BiSbSeTe2, 2D form, with the lattice vectors of InSbSeTe2 by HSE03 (remark: doubtful) → electron affinity (EA) 4.25 eV